V2AlC [P63/mmc], Ca migration by the vacancy mechanism, on Al's site, paired with a vacancy of Al
functional: optB86b-vdW on r²SCAN geometries
remark: the same calculation in r2SCAN missed its lab check; an upper bound
activation energy of diffusion at a fixed vacancy concentration: 0.59 eV

beta-Si<sub>3</sub>N<sub>4</sub>, (Ge<sub>Si</sub>–Ge<sub>Si</sub>) defect complex, charge -1, spin 1/2, about C1 symmetry, nucleus: Si with 4 N at 1.65 to 1.74 Å, 3.02 Å from the atom with the most spin
functional: DD-PBE0 on HSE06 geometries
remark: this charge is never the stable one; the isotropic part lacks core polarization
isotropic ²⁹Si hyperfine coupling a: -41.3 MHz
axial ²⁹Si hyperfine coupling b (A∥ = a + 2b): -4.37 MHz

amorphous Ga-Zn-O with Ga:Zn = 2:1, Ga atom (neighbours O at 1.83, 1.85 and 1.95 Å; H at 1.52 Å; nearest metal Ga at 2.72 Å; 1.52 Å from the defect) at an O vacancy holding two H (charge 0; as two H on metals; the missing O was bonded to 3 Ga; nearest metals Ga at 1.8 Å, Ga at 2.1 Å, Ga at 2.2 Å, Zn at 3.4 Å and Ga at 3.5 Å)
functional: r2SCAN
remark: not checked against measurements; a learned potential made the glass; with the core hole its sign may differ
initial-state Ga 1s binding-energy shift (relative to its element's mean in the defect-free film): -0.33 eV
initial-state Ga 1s binding-energy shift (relative to the same atom without the defect): -0.75 eV

a-InGaZnO (In:Ga:Zn = 3:2:1), Ga atom (bonded to 4 O; 2.69 Å from the defect) at an O vacancy (charge +2; the missing O was bonded to 1 Ga and 3 Zn; nearest metals Zn at 2.4 Å, Zn at 2.5 Å, Zn at 2.6 Å, Ga at 2.7 Å and In at 3.1 Å)
functional: r2SCAN
remark: such values missed their lab check; a learned potential made the glass
quadrupole coupling C_Q of ⁷¹Ga: 26.7 MHz
field-gradient asymmetry η: 0.84

monoclinic HfO2 [P21/c], S on O's site next to Y on Hf's site, charge 0, spin 1/2, on the O site with 3 Hf at a mean 2.08 Å, about C1 symmetry, nucleus: S with 2 O at 2.35 to 2.56 Å, 3 Hf at 2.44 to 2.76 Å and 1 Y at 2.90 Å, part of the defect and with the most spin
functional: DD-PBE0 on HSE06 geometries
remark: this charge is never the stable one; the isotropic part lacks core polarization
isotropic ³³S hyperfine coupling a: 27.2 MHz
axial ³³S hyperfine coupling b (A∥ = a + 2b): 59.5 MHz

wurtzite ZnS doped with 25% Ca on the cation sites, 0 GPa, one Zn<sub>36</sub>Ca<sub>12</sub>S<sub>48</sub> quasirandom supercell, spatially uniform +P to −P switching through P6_3/mmc
functional: LDA
remark: the same calculation in r2SCAN+rVV10 missed its lab check; real films switch at far lower fields
intrinsic coercive field from the path's steepest slope (forward): 25.9 MV/cm
intrinsic coercive field from the path's steepest slope (backward): 24.0 MV/cm

NbAl<sub>3</sub> [I4/mmm, #139], vacancy-mediated Cd diffusion, on the Al sublattice, in a pair with one Al vacancy
functional: PBEsol on r²SCAN geometries
remark: not checked against measurements; activation energies built on it missed their lab check
migration barrier (within the (001) plane): 0.95 eV
upper bound on the migration barrier (in all three dimensions): 1.35 eV
top of the highest hop in which the guest moves (above the lowest guest-vacancy pair): 0.95 eV

β-Ga<sub>2</sub>O<sub>3</sub>(010), hydroxylated, terminal OH 5.8 nm⁻², bridging OH 5.8 nm⁻², reaction O-H* + In(acac)3 → O-In(acac)2* + Hacac (first ligand exchange), lateral cell area of 1.37 nm²
functional: rev-vdW-DF2//r²SCAN+rVV10
remark: not checked against measurements
reaction energy (from the separated reactants to the separated products): -0.76 eV
reaction energy (from the separated reactants to the separated products, at the best site found): -0.98 eV
reaction energy (from the separated reactants to the adsorbed products, before desorption): -1.32 eV
desorption energy of the gaseous product: 0.56 eV

Pca2₁ HfO<sub>2</sub> with 6.25% Ba on cation sites, compensated by vacancies on 3.12% of O sites, film orientation (001), biaxial strain 0%, one Hf<sub>30</sub>Ba<sub>2</sub>O<sub>62</sub> SQS, switching path: uniform, via Pbcm, oxygen through the cation planes
functional: r²SCAN+rVV10
remark: this method missed its lab check; real films switch at far lower fields
intrinsic coercive field from the path's steepest slope (forward): 18.1 MV/cm
intrinsic coercive field from the path's steepest slope (backward): 17.8 MV/cm

clean Cu<sub>2</sub>O(111), surface Cu atom (bonded to 2 O; 1.1 Å below the adsorbate-free surface's top heavy atom; one of 2 alike) beside reacted AlMe3 (split into CH3Al (on O), CH3 (on O) and CH3CuO (with CuO from the slab, with no bond to the surface)), adsorbed at an areal density of 0.81/nm²
functional: PBEsol ΔSCF on r²SCAN+rVV10 geometries
remark: its lab check passed, but had no case like this; another termination may be more stable; the surface is metastable, as it has a lower form; includes a rearrangement of the slab; other products may be lower; less sure for a transition metal in a compound
core-level Cu 2p3/2 binding-energy shift (relative to the substrate's own line): 0.14 eV

bare bixbyite In2O3(111), C atom (bonded to 2 H, O and C) of intact adsorbed EtOH, coverage 0.56 per nm²
functional: PBEsol ΔSCF on r²SCAN+rVV10 geometries
remark: not checked against measurements
core-level C 1s binding-energy shift (relative to C bonded to 2 H, O and C in gaseous EtOH): -0.34 eV

transition state for the gas-phase protolysis reaction Co(CH<sub>2</sub>CHCH<sub>2</sub>)(CO)<sub>3</sub> + H<sub>2</sub>O<sub>2</sub> → Co(OOH)(CO)<sub>3</sub> + CH<sub>3</sub>CHCH<sub>2</sub>, singlet-state reaction
functional: ωB97X-D3(BJ)
H-C distance (forming bond): 1.43 Å
H-C Mayer bond order (forming bond): 0.48

freestanding TiS<sub>3</sub> monolayer with one inner S atom replaced by Cl
functional: HSE06
most stable charge with Fermi level in mid gap: 1 e
highest stable charge: 1 e
lowest stable charge: 0.00 e

GaN, (B<sub>Ga</sub>–O<sub>N</sub>) defect complex, charge +1, Cs symmetry, local vibrational mode: the 4th highest of 10, in a phonon gap
functional: r2SCAN
remark: its lab check passed, but had no case like this
harmonic wavenumber: 524 cm-1
harmonic wavenumber (¹⁸O in place of ¹⁶O at the defect's O): 507 cm-1

a-InGaZnO (In:Ga:Zn = 1:1:2), Zn atom (bonded to 4 O; 2.40 Å from the defect) at interstitial H (charge +1; as a hydroxyl; nearest metals Zn at 2.3 Å, Zn at 2.4 Å, Ga at 2.8 Å, Zn at 3.1 Å and Ga at 3.2 Å)
functional: HSE06 on r²SCAN geometries
remark: such values missed their lab check; a learned potential made the glass
quadrupole coupling C_Q of ⁶⁷Zn: 27.5 MHz

extra O atom at an interstitial site near the amorphous Al<sub>2</sub>O<sub>3</sub>/amorphous InGaZn<sub>4</sub>O<sub>7</sub> interface, 0.1 Å inside a-Al<sub>2</sub>O<sub>3</sub> from interface 1, coordinated by 2 O (q = +2) or by 2 Al and 3 Zn (q = -2)
functional: HSE06
remark: one site in one model; a metastable level; the defect moves or rebonds away from this site; not converged with the cell's size; its depth differs with its charge; this method missed its lab check
transition level above valence band of amorphous InGaZn4O7 (+2/-1): 1.21 eV